Simulation summary

RuMo in Cmmm / DFT-r2SCAN / rigidity modulus: 113 GPa / E: 301 GPa
Sc5Hf5Si6 in Amm2 / DFT-r2SCAN / rigidity modulus: 77 GPa / E: 187 GPa
RhNiAs6 in Pmmn / DFT-r2SCAN / rigidity modulus: 69 GPa / E: 172 GPa
ScBiSe in P4/nmm / r²SCAN+rVV10 / rigidity modulus: 35 GPa / E: 86 GPa
Ir2Ti2Ca in I4/mmm / r²SCAN+rVV10 / rigidity modulus: 34 GPa / E: 95 GPa
VHfGe in I4/mmm / DFT-PBEsol / rigidity modulus: 78 GPa / E: 203 GPa
Ni12Y2Si7 in P-6 / DFT-r2SCAN / rigidity modulus: 69 GPa / E: 183 GPa
Zn2CdMgS4 in Pc / DFT-r2SCAN / rigidity modulus: 25 GPa / E: 68 GPa